With DFT (PBEsol), we obtain for a (100)-oriented tetragonal intermetallic Fe4CoPt3 surface [I4/mmm, no. 139] (film thickness 7.5 Å) a magnetic moment of 1.81 μB/atom.
Calculations on monoclinic Na2CuF4 (sodium copper fluoride) [P21/c, no. 14] with DFT-LDA yield a magnetic moment of 0.14 μB/atom.
Calculations on Fe2Ir2Mn2AlGa [P-4m2] with hybrid DFT (HSE06) yield a magnetic moment of 2.03 μB/atom.
Calculations on an isolated sheet of hexagonal NiCl2 (nickel chloride) [P63mc, no. 186] (2 ML) with TASK yield a magnetic moment of 0.67 μB/atom.
Calculations on the (11-20) facet of rhombohedral CrTi2ZrN4 (chromium titanium zirconium nitride) [R3m, no. 160] (film thickness 7.6 Å) with BLYP yield a magnetic moment of 0.29 μB/atom.
Calculations on a (100)-oriented film of intermetallic ZrMnPt2 (approx. thickness 8 Å, Co instead of the outermost Mn) with DFT (PBEsol) yield a magnetic moment of 0.51 μB/atom.
With hybrid DFT (HSE06), we obtain for trigonal TlCrOsO6 (thallium chromium osmium oxide) [P312, no. 149] a magnetic moment of 0.33 μB/atom.
With DFT (PBEsol), we obtain for Ba2RuO2Se2 [C2/m] a magnetic moment of 0.29 μB/atom.
With HSEsol, we obtain for Rh3Co3Al2 [Pm] a magnetic moment of 0.83 μB/atom.
With DFT-LDA, we obtain for a (11-20)-oriented trigonal LaNiO6I surface [P312, no. 149] (film thickness 10.4 Å) a magnetic moment of 0.11 μB/atom.
With PBEsol+SOC, we obtain for a (001)-oriented tetragonal intermetallic VCr2 surface [I4/mmm, no. 139] (film thickness 4.3 Å) (remark: doubtful) a magnetic moment of 1.15 μB/atom.
With DFT (PBEsol), we obtain for MnCu5Ge2 [Amm2] (remark: not the ground state) a magnetic moment of 0.40 μB/atom.